Compound & Case & Method & Intrinsic atomic orbital charge on Fe [e] & Intrinsic atomic orbital charge on the ethylenediaminetetraacetate ligand [e] & Intrinsic atomic orbital charge on the water ligand [e] & Intrinsic atomic orbital charge on the most positive H [e] & Spin population on Fe \\
\hline
[Fe(C10H13N2O8)(H2O)](aq) & distorted octahedral, sextet, ligand bound by 2 amine N and 3 carboxyl O, protonated at carboxyl O; ligand, in any protonation state: ethylenediaminetetraacetate & ωB97M-V/SMD//B3LYP-D4 with no outer waters & 1.85 & -1.93 & 0.08 & 0.441 & 4.27 \\